DFT results

We ran DD-r2SCANH on Al2O3 (aluminum oxide) [P4/m] and found that its DD-r²SCANH direct–fundamental gap difference Eg,dir − Eg is 0.25 eV. We ran r2SCAN+rVV10 on Ag2Ga [P-3m1] (no spin) and found that its crystallographic density Dx is 9.51 g/cm³, its cohesive energy (E_coh) is 3.12 eV per atom and its D(EF) is 0.296 per eV per atom. When HfSi2N4 [C2/c] is calculated with r²SCAN, the formation enthalpy is -1.4 eV per atom. We ran HSE06+D3 on ScHfC2N5 [P-1] and found that its net magnetization is 0.0 μ_B/atom.